Computed values

Calculations on a Zn atom (bonded to 5 O; 3.39 Å from the defect) at an O vacancy holding one H (charge +1; as H on metal; the missing O was bonded to 2 In, 1 Ga and 1 Zn; nearest metals Ga at 1.8 Å, Zn at 2.2 Å, In at 2.6 Å, In at 2.8 Å and Ga at 3.3 Å) in InGaZnO4 quenched into the amorphous state at 270 K ps⁻¹ with LAK on r2SCAN geometries (remark: such values missed their lab check; a learned potential made the glass) yield a ⁶⁷Zn quadrupolar coupling constant C_Q of 13.2 MHz.
With LAK on r2SCAN geometries, we obtain for a Zn atom (bonded to 4 O; 2.61 Å from the defect) at an O vacancy holding one H (charge -1; as H on metal; the missing O was bonded to 1 Ga and 2 Zn; nearest metals Ga at 1.5 Å, Zn at 1.7 Å, Zn at 1.8 Å, Zn at 2.7 Å and Ga at 3.3 Å) in amorphous 1:3:6 indium-gallium-zinc oxide (remark: such values missed their lab check; a learned potential made the glass; metals trap two of the electrons, and in HSE06 such forms are almost never as stable as charge +1) a ⁶⁷Zn quadrupolar coupling constant C_Q of 28.7 MHz.
Calculations on a Zn atom (bonded to 4 O; 3.40 Å from the defect) at an O vacancy holding one H (charge +1; as H on metal; the missing O was bonded to 2 Ga and 1 Zn; nearest metals Ga at 1.8 Å, Ga at 2.1 Å, Ga at 3.2 Å, Zn at 3.4 Å and Zn at 3.4 Å) in amorphous 1:1:2 indium-gallium-zinc oxide with LAK on r2SCAN geometries (remark: such values missed their lab check; a learned potential made the glass; includes a lasting rearrangement of the glass) yield a ⁶⁷Zn quadrupolar coupling constant C_Q of -19.0 MHz.